Simulation summary

formula  symmetry  case  theory  density of states within about 0.4 eV of the Fermi level [states/eV per atom]
GaB6As  C2  neutral B vacancy (site 3 of 12), 32-atom cell  PBE  0.111